Task: estimate the B3LYP-D4/C-PCM with no outer waters result for [Ag(C2H4NO2)(OH)]− in water (linear, singlet, ligand bound by 1 amine N; ligand, in any protonation state: glycinate).
Answer: bond length from Ag to the ligand's amine N 2.142 Å and bond length from Ag to hydroxide 2.077 Å